DFT results

crystal, space group, method, result
Ag4O2N2S, Pna21, r²SCAN, "electrons per atom (filled shells, Ag 4d) 9.8; band centre from the valence band top (filled shells, Ag 4d) -3.67 eV; electrons per atom (filled shells, O 2p) 4.9; band centre from the valence band top (filled shells, O 2p) -4.85 eV; electrons per atom (filled shells, N 2p) 4.3; band centre from the valence band top (filled shells, N 2p) -4.49 eV"
rubidium ytterbium indium telluride (RbYbInTe3), "Cmcm, no. 63", r²SCAN+rVV10, "electrons per atom (filled shells, Rb 4p) 6.0; band centre from the Fermi level (filled shells, Rb 4p) -12.57 eV; electrons per atom (filled shells, Yb 5d) 1.6; electrons per atom (filled shells, Yb 4f) 13.8; band centre from the Fermi level (filled shells, Yb 4f) -0.30 eV; electrons per atom (filled shells, In 5s) 1.1"
intermetallic VPt6Ag, "P4/mmm, no. 123", r²SCAN, "electrons per atom (filled shells, V 3d) 3.7; band centre from the Fermi level (filled shells, V 3d) -2.47 eV; electrons per atom (filled shells, Pt 5d) 8.9; band centre from the Fermi level (filled shells, Pt 5d) -3.51 eV; electrons per atom (filled shells, Ag 4d) 9.8; band centre from the Fermi level (filled shells, Ag 4d) -4.39 eV"
francium zinc fluoride (FrZn3F9), "P6/mmm, no. 191", r²SCAN, "electrons per atom (filled shells, Zn 3d) 9.7; band centre from the Fermi level (filled shells, Zn 3d) -4.20 eV; electrons per atom (filled shells, F 2p) 5.7; band centre from the Fermi level (filled shells, F 2p) -2.06 eV"
intermetallic ScZn2Ga, "P4/mmm, no. 123", r²SCAN, "electrons per atom (filled shells, Sc 3d) 2.3; band centre from the Fermi level (filled shells, Sc 3d) -1.60 eV; electrons per atom (filled shells, Zn 3d) 9.9; band centre from the Fermi level (filled shells, Zn 3d) -7.26 eV; electrons per atom (filled shells, Ga 4s) 1.4; band centre from the Fermi level (filled shells, Ga 4s) -6.24 eV"
Ba2CaPd4Bi3, P-4m2, r²SCAN+rVV10, "electrons per atom (filled shells, Ba 5p) 6.0; band centre from the Fermi level (filled shells, Ba 5p) -13.77 eV; electrons per atom (filled shells, Pd 4d) 9.5; band centre from the Fermi level (filled shells, Pd 4d) -2.90 eV; electrons per atom (filled shells, Bi 6s) 1.8; band centre from the Fermi level (filled shells, Bi 6s) -11.15 eV"
FrIn(SO4)2, C2/m, r²SCAN, "electrons per atom (filled shells, In 5s) 0.5; band centre from the valence band top (filled shells, In 5s) -7.22 eV; electrons per atom (filled shells, In 5p) 0.8; band centre from the valence band top (filled shells, In 5p) -5.90 eV; electrons per atom (filled shells, S 3p) 1.2; band centre from the valence band top (filled shells, S 3p) -5.96 eV"
thallium chromium hafnium selenide (TlCrHfSe4), "P2/m, no. 10", r²SCAN+rVV10, "electrons per atom (filled shells, Tl 6s) 1.9; band centre from the valence band top (filled shells, Tl 6s) -4.88 eV; electrons per atom (filled shells, Tl 6p) 0.9; electrons per atom (filled shells, Cr 3d) 4.7; band centre from the valence band top (filled shells, Cr 3d) -2.23 eV; electrons per atom (filled shells, Hf 5d) 2.6"
yttrium nickel antimonide (YNi4Sb2), "P4_2/mnm, no. 136", r²SCAN, "electrons per atom (filled shells, Sb 5p) 3.7; band centre from the Fermi level (filled shells, Sb 5p) -4.20 eV"
intermetallic AgGa4Al3, "C2/m, no. 12", r²SCAN, "electrons per atom (filled shells, Ag 4d) 9.7; band centre from the Fermi level (filled shells, Ag 4d) -5.97 eV; electrons per atom (filled shells, Ga 4s) 1.2; band centre from the Fermi level (filled shells, Ga 4s) -5.66 eV; electrons per atom (filled shells, Ga 4p) 1.9; band centre from the Fermi level (filled shells, Ga 4p) -4.30 eV"
C14H13NO5, P-1, r²SCAN+rVV10, "electrons per atom (filled shells, N 2p) 1.9; band centre from the valence band top (filled shells, N 2p) -7.73 eV"
C11H10Br2N4, "C2/c, no. 15", r²SCAN+rVV10, "electrons per atom (filled shells, Br 4p) 5.0; band centre from the valence band top (filled shells, Br 4p) -2.80 eV"
copper niobium telluride (CuNbTe2), "P2_1/m, no. 11", r²SCAN, "electrons per atom (filled shells, Cu 3d) 9.8; band centre from the Fermi level (filled shells, Cu 3d) -3.09 eV; electrons per atom (filled shells, Nb 4d) 4.4; band centre from the Fermi level (filled shells, Nb 4d) -2.27 eV; electrons per atom (filled shells, Te 5s) 1.8; band centre from the Fermi level (filled shells, Te 5s) -11.90 eV"
francium zinc iodide (Fr2Zn3I8), "Cm, no. 8", r²SCAN+rVV10, "electrons per atom (filled shells, Zn 3d) 10; band centre from the valence band top (filled shells, Zn 3d) -6.25 eV; electrons per atom (filled shells, I 5p) 5.6; band centre from the valence band top (filled shells, I 5p) -1.47 eV"
intermetallic Nb2Ru3Ga, "P4/mmm, no. 123", r²SCAN, "electrons per atom (filled shells, Ga 4p) 2.1; band centre from the Fermi level (filled shells, Ga 4p) -4.28 eV"
BaAuIn2Sn, I4mm, r²SCAN, "electrons per atom (filled shells, In 5p) 2.2; band centre from the Fermi level (filled shells, In 5p) -3.19 eV; electrons per atom (filled shells, Sn 5s) 1.5; band centre from the Fermi level (filled shells, Sn 5s) -7.35 eV; electrons per atom (filled shells, Sn 5p) 3.1; band centre from the Fermi level (filled shells, Sn 5p) -2.59 eV"